Calculated properties

cubic yttrium oxide (Ia3̄, No. 206), Hf_Y defect, on the Y site with 6 O neighbours at a mean 2.28 Å, net spin 1 μB at charge 0 and 0 μB at charge -1, in a metastable form at charge 0
functional: DD-r2SCAN
acceptor level (0/-) above Ev: 6.17 eV
acceptor level (0/-) below Ec: 0.65 eV

hfac loss from BOC(CF₃)(CHC(CF₃)(O))* to give B* and hfac* on Rh(100), hfac: hexafluoroacetylacetonate
functional: RPBE//rev-vdW-DF2
remark: not checked against measurements
surface reaction energy ΔE, each adsorbate in its own cell: 0.08 eV

gaseous MgCl(NEtMe), name: chloro(ethylmethylamido)magnesium
functional: ωB97M-V//ωB97X-D3(BJ)
remark: not checked against measurements
vertical ionization energy: 7.72 eV
IE_ad: 7.46 eV
EA_adiab: 0.54 eV
VDE of the anion: 1.35 eV

the reaction Zn(C2H5)2* → Zn(C2H5)* + C2H5* on Ir(111) precovered with 4.8 C2H5 per nm², 1.03 nm² cell
functional: rev-vdW-DF2
remark: this method missed its lab check on clean surfaces' barriers; it may split as it lands
forward activation barrier from the adsorbed reactant: 0.07 eV

pyridine adsorbed on GaAs(100)-(2×2), ending in As dimers with one H each, coverage 0.78 per nm², intact
functional: r2SCAN+rVV10
shortest nonbonded N···As distance between adsorbate N and surface As: 2.79 Å

clean GaN(10-10), strained by +1.5% in its plane, reaction Ga(CH3)3(g) → Ga(CH3)2* + CH3* (dissociative adsorption; Ga(CH3)2 goes to the N atom and CH3 to the Ga atom) at two bonded surface atoms (bare Ga and bare N), 1.35 nm² cell
functional: rev-vdW-DF2//r2SCAN+rVV10
remark: not checked against measurements
E_ads of the unreacted molecule (negative = bound): -1.29 eV
reaction energy from separated reactants to product: -2.24 eV

H-terminated Si₀.₅Ge₀.₅(100)-(2×1) (one H per dimer atom), Ti atom (in C9H21O3Ti; bonded to 3 O, and to Si of the surface) of the adsorbed product of the step Si-H* + Ti(OiPr)4 → Si-Ti(OiPr)3* + iPrOH, coverage 0.82 per nm²
functional: r2SCAN+rVV10
remark: one random arrangement of the alloy; the product may have lower forms
Ti–O bond length: 1.78 Å
r(Ti_ads–Si_surf): 2.60 Å
z − z(top heavy atom of the adsorbate-free surface): 2.6 Å

amorphous gallium-zinc oxide (1:1 Ga:Zn), O atom (bonded to 2 Ga and 1 Zn; 2.80 Å from the defect) at interstitial H (charge -1; as H on metal; nearest metals Zn at 1.6 Å, Zn at 1.6 Å, Ga at 2.7 Å, Ga at 3.0 Å and Ga at 3.4 Å)
functional: DFT-r2SCAN
remark: such values missed their lab check; a learned potential made the glass; usually not the lowest form at this charge; includes a lasting rearrangement of the glass
¹⁷O quadrupolar coupling constant C_Q: 6.14 MHz
quadrupolar asymmetry parameter ηQ: 0.48

polar orthorhombic (Pca21) Hf0.5Zr0.5O2 with Pr on 18.8% of the cation sites and compensating vacancies on 4.69% of the O sites, stress-free, one quasi-random Hf13Zr13Pr6O61 cell
functional: r2SCAN+rVV10
remark: the polar phase is strongly distorted
direction-averaged clamped-strain static permittivity: 26.7
static dielectric constant for E ∥ a (long axis), clamped cell: 23.9
εb at fixed strain (static): 26.9
static dielectric constant along the polar c axis at fixed strain: 29.3

ferroelectric orthorhombic (Pca2_1) Hf₀.₅Zr₀.₅O₂(111) sandwiched between short-circuited Ir(111) electrodes, 6 cation planes thick, ordered alloy, fcc Ir strained to fit the film, abrupt single-domain model, polarization counted from cubic fluorite, polarized from bottom to top, with one O vacancy just above cation plane 1 from the bottom (by its place in the cubic fluorite), on a site that is threefold in the bulk, one per 45 Å², neutral cell, planes counted from the interface that the polarization points away from
functional: r2SCAN+rVV10
remark: not checked against measurements
mean Bader charge per cation in cation plane 1: 2.53 e
mean Bader charge per cation in cation plane 2: 2.67 e
mean Bader charge per cation in cation plane 3: 2.67 e
mean Bader charge per cation in cation plane 4: 2.67 e
mean Bader charge per cation in cation plane 5: 2.67 e
mean Bader charge per cation in cation plane 6: 2.55 e

amorphous 2:3:1 indium-gallium-zinc oxide, In atom (bonded to 6 O at 2.07 to 2.40 Å), defect-free, quenched sample 3
functional: DFT-r2SCAN
remark: such values missed their lab check, which had only other elements; a learned potential made the glass
¹¹⁵In C_Q: -254 MHz
quadrupolar asymmetry parameter ηQ: 0.16

hydroxylated monoclinic ZrO2(-111), with 4.5 bridging OH per nm², band of the Hf-O stretch of O bonded to Hf and three Zr (mixed with the Zr-O stretch of O bonded to Hf and three Zr; Hf-O stretch of OH bonded to Hf and two Zr; one mode per cell) at the reacting site after the step O-HfCl3* + H2O → O-HfCl2(OH)* + HCl (earlier: HfCl4 binds at O-H and loses Cl as HCl), 1.3 nm² cell
functional: rev-vdW-DF2
remark: such values missed their lab check in r2SCAN+rVV10; the product may have lower forms; less sure, as it couples to atoms that were held
vibrational frequency in the harmonic approximation: 484 cm-1

gaseous RhCp(CO)(PH3), name: carbonyl(cyclopentadienyl)(phosphine)rhodium
functional: G0W0@ωB97X-D3(BJ)//ωB97X-D3(BJ)
remark: not checked against measurements
ionization energy of occupied level 19, counted from the highest, degenerate levels grouped: 26.9 eV
ionization energy of occupied level 20, counted from the highest, degenerate levels grouped: 33.6 eV

boron nitride (P6₃/mmc, No. 194), layered hexagonal structure, in shear on (10-10) along [-12-10], other stresses relaxed
functional: r2SCAN+rVV10
shear stress based on instantaneous area at a shear strain γ of 1.4%: 5.10 GPa

amorphous In-Zn oxide (In:Zn = 1:5), O atom (neighbours Zn at 1.95 Å (which has 4 O), Zn at 1.95 Å (4 O), Zn at 2.03 Å (5 O), Zn at 2.29 Å (4 O); 3.33 Å from the defect) at an O vacancy holding one H (charge +1; as H on metal; the missing O was bonded to 1 In and 3 Zn; nearest metals Zn at 2.1 Å, Zn at 2.2 Å, Zn at 2.4 Å, In at 2.4 Å and Zn at 3.1 Å)
functional: DFT-r2SCAN
remark: not checked against measurements; a learned potential made the glass; without the cell's charged background, about 0.2 eV higher per unit of positive charge; with the core hole its sign may differ
initial-state O 1s core-level binding energy shift relative to the O average in the defect-free film: 0.14 eV
initial-state chemical shift of the O 1s XPS binding energy from the same atom's defect-free value: 0.82 eV

amorphous In-Ga-Zn oxide (In:Ga:Zn = 4:1:1), O atom (neighbours Ga at 1.79 Å (which has 4 O), In at 2.05 Å (5 O), In at 2.22 Å (6 O)), defect-free, quenched sample 5, 1 eV broadening, energy scale calibrated to ZnO's measured peak
functional: r2SCAN with a full core hole
remark: such values missed their lab check; a learned potential made the glass
O K-edge absorption onset at a cross section of 0.25 Mb: 531.96 eV
centre of gravity of the oxygen K-edge X-ray absorption spectrum over 528–548 eV: 538.73 eV
O K-edge NEXAFS peak position (1st of 2): 533.8 eV
O K-edge photoabsorption peak location (no. 2 of 2): 545.3 eV